Computed values

PdSe6Br2 (P-1), at 600 kelvin by r2SCAN+rVV10 -> frequency below which phonons contribute 50% of κL in 100 nm grains 33 cm^-1, frequency below which phonons contribute 90% of κL in 100 nm grains 100 cm^-1